Calculations on ZrFe<sub>3</sub>Ge<sub>2</sub> in P6/mmm with DFT (r2SCAN) yield a magnetization M of 0.0 Bohr magnetons per atom.
Calculations on GaTaO<sub>4</sub> in Pnc2 with DFT (r2SCAN) yield a static dielectric constant κ of 23.